Computed values

DFT-r2SCAN gives BaPdP2O7 in Pnma a magnetic moment of 0.00 μB/atom.
DFT-r2SCAN gives orthorhombic CNTi₄ in Imma an average volume per atom of 12.8 Å3/atom.
r2SCAN+U+rVV10 gives Bi2CoO3(SO4) in Pbcm a calculated density of 6.90 g/cm^3 and an energy relative to the most stable decomposition products of 2 meV per atom.
DFT-r2SCAN predicts that rhombohedral GeInTe₂ in R3̄m has an average volume per atom of 28.4 Å3/atom.
DFT-r2SCAN gives tetragonal tungsten bronze Ba₃O₁₅Ta₅ an average volume per atom of 13.8 Å3/atom.
DFT-r2SCAN predicts that monoclinic Ba₂N₅W₂ in P2₁/c has a magnetic moment of 0.00 μB/atom.
DFT-r2SCAN gives the orthorhombic LiO₄PRb₂ (010) surface in Cmc2₁ a surface energy γ of 0.21 J m-2.
DFT-r2SCAN gives Ga8Ta7MoF48 in P1 a formation energy of -2.99 eV/atom.
r2SCAN+rVV10 gives orthorhombic C₂Ge₂La₅ in Pbam a maximum atomic magnetic moment μ_max of 0.15 Bohr magnetons, a volume magnetization μ0M of 0.00 T, a modulus of the electron spin polarization P(EF) of 0.00 % and an energy change from FM to the most stable non-FM ordering of -8 meV per magnetic atom.
DFT-r2SCAN predicts that cubic Hf₆N₈Sc in Fm3̄m has a formation energy of -1.93 eV/atom.
DFT-HSE06 gives TiSnO4 in Cmmm a calculated band gap Eg of 3.47 eV.
r2SCAN+rVV10 predicts that monoclinic S₃Zr₂ in C2/m has a formation energy of -1.89 eV/atom.